Calculated properties

NaLiMg2V2O8 (space group Amm2) was studied in PBE, where its mean distance from Na to its 4 nearest neighbours equals 2.255 Å.